| Compound | Functional | Remark | Result |
|---|---|---|---|
| zinc diffusing through bulk copper | RPBE | the same calculation in r2SCAN missed its lab check | E(substitutional Zn) − E(most stable Zn state there) 0.00 eV; E(Zn_Cu + V_Cu pair) − E(most stable Zn state there) 0.95 eV |
| boundary diffusion of Zn in hcp Ru along the (10-12)[1-210] symmetric tilt boundary | DFT-r2SCAN | this method missed its lab check | E(substitutional Zn) − E(most stable Zn state there) 0.00 eV; E(Zn_Ru + V_Ru pair) − E(most stable Zn state there) 1.33 eV; energy difference between the Zn interstitial or interstitialcy and the most stable state of Zn there 3.70 eV |